Bi2O6W (Aea2, No. 41)
functional: r2SCAN with the gap of HSE06, with independent particles
633 nm k value of the film: 0.00
film refractive index at 633 nm: 2.37

Zn3Be2Te5 (C2)
functional: r2SCAN with the gap of HSE06, with independent particles
633 nm k value of the film: 0.00
film refractive index at 633 nm: 2.87